Simulation summary

According to PET-OMAD-S (machine-learned potential), InGaBiI in No. 186 has a formation energy of -0.08 eV/atom. According to GGA-PBE, BeY₂P₂S in No. 187 has a formation energy of -1.04 eV/atom.